Simulation summary

formula, space group, functional, remark, result
CaNaP, P4/nmm, DFT (LDA), without LO-TO splitting, top zone-centre optical mode 276 cm⁻¹
AgW2Ta2, I4/mmm, MACE-MPA-0 (machine-learned potential), doubtful: it relaxed to a cell whose proportions differ from the given one's by over 8%, lowest ω_opt(Γ) (< 0 if imaginary) 66.71 cm⁻¹
Bi3S3O2, I4/mmm, rVV10, -, theoretical VBM–CBM gap 0.37 eV
GaPd2Y, Fm-3m, DFT (LDA), -, E_form -0.85 eV atom⁻¹